crystal; space group; system; functional; remark; calculated Eg^dir [eV]; experiment
PbSiP2; P3m1; -; optB88-vdW; doubtful: the gap is so narrow that the bands may be crossed or inverted; 0.931; -
CuPt-ordered AlGaAs2; -; -; hybrid DFT (HSE06); -; 1.744; -
WMoSSe3; Cm; -; hybrid DFT (HSE06); -; 1.657; -
hexagonal H2CdO2; -; under biaxial strain of -1% in the (0001) plane; HSE06@PBE; -; 3.763; -
Pb2HfTiO6; Fm-3m; -; r2SCAN+rVV10; -; 2.988; -
YNbO4; Cmmm; -; GW (G₀W₀@LDA); -; 3.884; YNbO4 (C2/c): band gap 4.1 eV
GeO; Cmc21; -; GW (G₀W₀@PBE); -; 2.927; -
Ge2ZrTiO8; Pmm2; in the Hf2ZrTiO8 lattice; DFT (PBE); -; 0.629; -
In8Se5S3; P3m1; -; DFT-LDA; -; 0.193; -
WSnS4; P-6m2; -; r2SCAN+rVV10; doubtful: the gap is so narrow that the bands may be crossed or inverted; 1.306; -
rock salt NaBr; Fm-3m; -; GW (G₀W₀@PBE); -; 6.784; band gap 7.5 eV (NaCl structure, approximate value)
InGa5Al2Te8; P3m1; -; PBE+D3(BJ); -; 0.616; -